At the r2SCAN+rVV10 level, CsRbCdSiSe4 in C2/c shows a total magnetic moment per atom of 0.00 Bohr magnetons per atom.
According to r²SCAN, LiTiNbPd in P4/nmm has a total magnetic moment per atom of 0.00 Bohr magnetons per atom.
At the r²SCAN level, Ta2Mo2O11 in C2/m shows a total magnetic moment per atom of 0.00 Bohr magnetons per atom.
According to r²SCAN, Sc3As2Te in P6_3/mmc has a total magnetic moment per atom of 0.00 Bohr magnetons per atom.
At the r2SCAN+rVV10 level, La2SF4 in R-3m shows a total magnetic moment per atom of 0.00 Bohr magnetons per atom.
At the r²SCAN level, MgInGaTe2Se2 in C2 shows a total magnetic moment per atom of 0.00 Bohr magnetons per atom.
According to r2SCAN+rVV10, Bi2Sb in I4/mmm has a total magnetic moment per atom of 0.00 Bohr magnetons per atom.
At the r²SCAN level, Ca3SbBO3 in P6_3/mmc shows a total magnetic moment per atom of 0.00 Bohr magnetons per atom.
At the r2SCAN+rVV10 level, TaRhGe in F-43m shows a total magnetic moment per atom of 0.00 Bohr magnetons per atom.
According to HSE, Cs2Zn2(SO4)3 in P2_13 has a total magnetic moment per atom of 0.00 Bohr magnetons per atom.
At the r2SCAN+rVV10 level, MoAsTe2 in P-3m1 shows a total magnetic moment per atom of 0.00 Bohr magnetons per atom.
According to r2SCAN+rVV10, ZnSiAs2 in Pmc21 has a total magnetic moment per atom of 0.00 Bohr magnetons per atom.
According to r2SCAN+U, CuAuAl2O4 in P-6m2 has a total magnetic moment per atom of 0.00 Bohr magnetons per atom.
At the r²SCAN level, GaAsO4 in I4_1md shows a total magnetic moment per atom of 0.00 Bohr magnetons per atom.
At the HSE level, K2MgNb4O8 in R-3m shows a total magnetic moment per atom of 0.00 Bohr magnetons per atom.
According to r²SCAN, ZnBe2N2 in Cmc2_1 has a total magnetic moment per atom of 0.00 Bohr magnetons per atom.
At the r²SCAN level, Ta2P in P6_3/mmc shows a total magnetic moment per atom of 0.00 Bohr magnetons per atom.
According to LDA, Sc2MoTc3 in P63/mmc has a total magnetic moment per atom of 0.00 Bohr magnetons per atom.
According to r2SCAN+rVV10, LiY3ZnAs4 in R3m has a total magnetic moment per atom of 0.00 Bohr magnetons per atom.
At the r²SCAN level, TaNbV3Ge in P63mc shows a total magnetic moment per atom of 0.00 Bohr magnetons per atom.
At the GGA-PBEsol level, YThH4 in I4_1/amd shows a total magnetic moment per atom of 0.00 Bohr magnetons per atom.
According to HSE, CaGe2(BO3)2 in R-3 has a total magnetic moment per atom of 0.00 Bohr magnetons per atom.
At the r²SCAN level, NdRhGe3 in I4mm (remark: 4f moments left out) shows a total magnetic moment per atom of 0.00 Bohr magnetons per atom.
According to HSE, MgSnN2 in Cmmm has a total magnetic moment per atom of 0.00 Bohr magnetons per atom.
At the GGA-PBEsol level, AlCrZr12N16 in P4/mmm (remark: the magnetic order is undecided) shows a total magnetic moment per atom of 0.00 Bohr magnetons per atom.
According to r2SCAN+U+rVV10, NiH10As4O16 in P-1 (remark: the magnetic order is undecided) has a total magnetic moment per atom of 0.06 Bohr magnetons per atom.
According to r²SCAN, Li3NiIr5Zn in Amm2 has a total magnetic moment per atom of 0.00 Bohr magnetons per atom.
At the r²SCAN level, YGe5 in Cmmm shows a total magnetic moment per atom of 0.00 Bohr magnetons per atom.
According to vdW-DF3-opt2, ordered Ga2SiAsTe0.5Se1.5 in P3m1 has a total magnetic moment per atom of 0.00 Bohr magnetons per atom.
According to r²SCAN, Co4Ge3Sb6Te3 in R-3 has a total magnetic moment per atom of 0.00 Bohr magnetons per atom.
According to r²SCAN, Cu4Zn3Sn in Im-3m has a total magnetic moment per atom of 0.00 Bohr magnetons per atom.
According to r²SCAN, ordered ZnGa0.5Al0.5 in P4/mmm has a total magnetic moment per atom of 0.00 Bohr magnetons per atom.